{"compound": "AgTmTe2", "space_group": "P-3m1", "method": "hybrid DFT (HSE06)", "remark": "4f moments left out", "net spin moment [μ_B/atom]": 0.00}
{"compound": "ScInTe2", "space_group": "R-3m", "method": "r2SCAN+rVV10", "net spin moment [μ_B/atom]": 0.00}
{"compound": "Tc3Nb2Ca", "space_group": "P4/mmm", "method": "DFT (r2SCAN)", "remark": "the magnetic order is undecided", "net spin moment [μ_B/atom]": 0.15}
{"compound": "InSiTe", "space_group": "R-3m", "method": "r2SCAN+rVV10", "net spin moment [μ_B/atom]": 0.00}
{"compound": "CuNi4La2B4", "space_group": "C2/m", "method": "DFT (r2SCAN)", "net spin moment [μ_B/atom]": 0.00}
{"compound": "Cu2SiSeS2", "space_group": "Imm2", "method": "B3LYP", "net spin moment [μ_B/atom]": 0.00}
{"compound": "HoCoGe3", "space_group": "I4mm", "method": "DFT (r2SCAN)", "remark": "4f moments left out", "net spin moment [μ_B/atom]": 0.00}
{"compound": "SnPtSc2", "space_group": "Fm-3m", "method": "DFT (r2SCAN)", "net spin moment [μ_B/atom]": 0.00}